First-principles data

monoclinic HfO2, La substituting for Hf neighboring Zr substituting for Hf (La_{Hf}–Zr_{Hf}), total magnetic moment 1 μB for q = 0 and 0 μB for q = -1 | HISS (remark: such values missed their lab check) | PL FWHM (0 K, electron capture, initial charge 0) 0.64 eV